Computed values

We ran r2SCAN on Ti3Pt2NiSi3 [P3m1, no. 156] (+2% uniaxial strain along [11-20], other dimensions held) and found that its average nearest-neighbor distance ⟨dNN⟩ is 2.465 angstrom, its shortest Ni–neighbor distance in the first coordination shell is 2.386 angstrom and its maximum first-shell Ni–neighbour separation r_max is 2.510 angstrom.
We ran r2SCAN on SnZrO3 [P4mm] (+1% uniaxial strain along [110], other dimensions held) (remark: doubtful) and found that its average nearest-neighbor distance ⟨dNN⟩ is 2.102 angstrom.
We ran HSE06 on t-ZrO2 (+0.75% shear strain between [100] and [001]) and found that its average nearest-neighbor distance ⟨dNN⟩ is 2.072 angstrom, its shortest Zr–neighbor distance in the first coordination shell is 2.071 angstrom and its maximum first-shell Zr–neighbour separation r_max is 2.074 angstrom.
We ran PBEsol on InMnGaF6 [P312, no. 149] (remark: doubtful) and found that its average nearest-neighbor distance ⟨dNN⟩ is 2.029 angstrom.
When CaIr2In2 [I4/mmm, no. 139] (+3% uniaxial strain along [001], other dimensions held) is calculated with r2SCAN, the average nearest-neighbor distance ⟨dNN⟩ is 2.753 angstrom, the shortest Ir–neighbor distance in the first coordination shell is 2.452 angstrom and the maximum first-shell Ir–neighbour separation r_max is 2.752 angstrom.
We ran r2SCAN+D3(BJ) on HfZr3S8 [C2/m, no. 12] (+5.4% shear strain between [010] and [100]) and found that its average nearest-neighbor distance ⟨dNN⟩ is 2.543 angstrom, its shortest Hf–neighbor distance in the first coordination shell is 2.532 angstrom and its maximum first-shell Hf–neighbour separation r_max is 2.548 angstrom.
We ran r2SCAN on In2TeS [Ima2, no. 46] (+2.4% biaxial strain in the (001) plane, other dimensions held) and found that its average nearest-neighbor distance ⟨dNN⟩ is 2.820 angstrom, its shortest In–neighbor distance in the first coordination shell is 2.514 angstrom and its maximum first-shell In–neighbour separation r_max is 4.368 angstrom.
When Rh3Ir [P63/mmc, no. 194] (on the lattice of Rh3Co) is calculated with PBEsol, the average nearest-neighbor distance ⟨dNN⟩ is 2.620 angstrom and the average nearest-neighbor distance at the 12-coordinate Ir site is 2.635 angstrom.
We ran r2SCAN on Ba3Ag3Cd2InGe6 [F222] (+3.38% shear strain between [010] and [100]) and found that its average nearest-neighbor distance ⟨dNN⟩ is 2.818 angstrom, its shortest In–neighbor distance in the first coordination shell is 2.764 angstrom and its maximum first-shell In–neighbour separation r_max is 2.815 angstrom.
When Sc2CdGeO5 [P3m1, no. 156] (on the lattice of Sc2ZnGeO5) is calculated with r2SCAN+rVV10, the average nearest-neighbor distance ⟨dNN⟩ is 2.167 angstrom and the average nearest-neighbor distance at the 6-coordinate Cd site is 2.320 angstrom.
When CuAuAgIn [F-43m, no. 216] (on the lattice of PdAuAgIn) is calculated with r2SCAN, the average nearest-neighbor distance ⟨dNN⟩ is 2.832 angstrom and the average nearest-neighbor distance at the 8-coordinate Cu site is 2.832 angstrom.
We ran r2SCAN+rVV10 on HgCN2 [P21/c, no. 14] (-1.5% biaxial strain in the (001) plane, other dimensions held) and found that its average nearest-neighbor distance ⟨dNN⟩ is 1.443 angstrom, its shortest Hg–neighbor distance in the first coordination shell is 2.111 angstrom and its maximum first-shell Hg–neighbour separation r_max is 2.119 angstrom.
When ZrCrGe [I4/mmm] (on the lattice of ZrVGe) is calculated with r2SCAN, the average nearest-neighbor distance ⟨dNN⟩ is 2.634 angstrom and the average nearest-neighbor distance at the 8-coordinate Cr site is 2.610 angstrom.
We ran r2SCAN on MoCo3 [R-3m] (on the lattice of TaCo3) and found that its average nearest-neighbor distance ⟨dNN⟩ is 2.504 angstrom and its average nearest-neighbor distance at the 12-coordinate Mo site is 2.555 angstrom.
We ran r2SCAN on B19 WIr (+3.38% shear strain between [001] and [100]) and found that its average nearest-neighbor distance ⟨dNN⟩ is 2.708 angstrom, its shortest W–neighbor distance in the first coordination shell is 2.708 angstrom and its maximum first-shell W–neighbour separation r_max is 2.853 angstrom.
We ran r2SCAN on MoRu2 [C2/m, no. 12] (+3% uniaxial strain along [100], other dimensions held) and found that its average nearest-neighbor distance ⟨dNN⟩ is 2.663 angstrom, its shortest Ru–neighbor distance in the first coordination shell is 2.654 angstrom and its maximum first-shell Ru–neighbour separation r_max is 2.884 angstrom.
We ran rVV10 on MnIrO4 [P21, no. 4] (on the lattice of MnCoO4) and found that its average nearest-neighbor distance ⟨dNN⟩ is 1.925 angstrom and its average nearest-neighbor distance at the 6-coordinate Ir site is 2.021 angstrom.
We ran HSE06 on Cs2Hg2Te3 [C2/m] (+4.5% shear strain between [100] and [010]) and found that its average nearest-neighbor distance ⟨dNN⟩ is 3.080 angstrom, its shortest Te–neighbor distance in the first coordination shell is 2.822 angstrom and its maximum first-shell Te–neighbour separation r_max is 3.043 angstrom.
We ran r2SCAN on Hf2AlO5 [Cmcm, no. 63] (on the lattice of Ti2AlO5) and found that its average nearest-neighbor distance ⟨dNN⟩ is 1.858 angstrom and its average nearest-neighbor distance at the 6-coordinate Hf site is 2.056 angstrom.
When InAlS2Se [Cmc21] (+3% biaxial strain in the (010) plane, other dimensions held) is calculated with HSE06+D3, the average nearest-neighbor distance ⟨dNN⟩ is 2.357 angstrom, the shortest Al–neighbor distance in the first coordination shell is 2.241 angstrom and the maximum first-shell Al–neighbour separation r_max is 2.437 angstrom.
We ran HSE06 on Zn2Hg2SSe3 [P3m1, no. 156] (+2.4% biaxial strain in the (0001) plane, other dimensions held) and found that its average nearest-neighbor distance ⟨dNN⟩ is 2.513 angstrom, its shortest S–neighbor distance in the first coordination shell is 2.366 angstrom and its maximum first-shell S–neighbour separation r_max is 2.604 angstrom.
When La2Ir4GaGe3 [P-4m2, no. 115] (on the lattice of La2Ir4GaSi3) is calculated with r2SCAN, the average nearest-neighbor distance ⟨dNN⟩ is 2.595 angstrom and the d_avg (Ge site to first-shell neighbours) is 2.469 angstrom.
We ran r2SCAN on Sr2VO4 [I4/mmm, no. 139] (on the lattice of Sr2SiO4) and found that its average nearest-neighbor distance ⟨dNN⟩ is 2.031 angstrom and its average nearest-neighbor distance at the 6-coordinate V site is 1.890 angstrom.
When Ga2Al3AsSb4 [Cm, no. 8] (+2% uniaxial strain along [010], other dimensions held) is calculated with HSE06, the average nearest-neighbor distance ⟨dNN⟩ is 2.601 angstrom, the shortest Sb–neighbor distance in the first coordination shell is 2.660 angstrom and the maximum first-shell Sb–neighbour separation r_max is 2.687 angstrom.